Computed values

Crystal  Space group  Case  Method  Result
Fe₂IrPd  P4/mmm  -1.6% biaxial strain in the (001) plane  PET-OMat-S (machine-learned potential)  total energy per atom referenced to zero strain 4.463 meV/atom; mean in-plane stress σ_∥ (positive = tensile) -3.487 GPa
stishovite (SiO2)  P42/mnm  +1.2% uniaxial strain along [110]  LDA  total energy per atom referenced to zero strain 2.006 meV/atom; applied uniaxial stress (σ > 0 for tension) 6.921 GPa
AlGaO₃  Cm  +2% uniaxial strain along [001]  PBEsol  total energy per atom referenced to zero strain 2.885 meV/atom; applied uniaxial stress (σ > 0 for tension) 4.744 GPa
Ge₃N₈Si₂Sn  Pm  -0.5% uniaxial strain along [100]  PBEsol  total energy per atom referenced to zero strain 0.194 meV/atom; applied uniaxial stress (σ > 0 for tension) -0.877 GPa
GeN₂Zn  P2₁/c  +1.5% biaxial strain in the (001) plane  PBEsol  total energy per atom referenced to zero strain 4.211 meV/atom; mean in-plane stress σ_∥ (positive = tensile) 4.088 GPa
BiNbS₂Se₂  -  2D form, +3% biaxial strain in its plane  PET-MAD-S 1.6+D3(BJ) (machine-learned potential)  total energy per atom referenced to zero strain 15.26 meV/atom; mean in-plane stress (σ_xx + σ_yy)/2 (negative in compression) 1.780 N/m
CSi9  Cm  -3.6% uniaxial strain along [001]  GFN1-xTB (tight binding)  total energy per atom referenced to zero strain 13.67 meV/atom; applied uniaxial stress (σ > 0 for tension) -6.185 GPa
cubic CaO₃Ti  -  +2% biaxial strain in the (001) plane, other dimensions held  rigid-ion Morse (force field)  total energy per atom referenced to zero strain 10.91 meV/atom; mean in-plane stress σ_∥ (positive = tensile) 7.257 GPa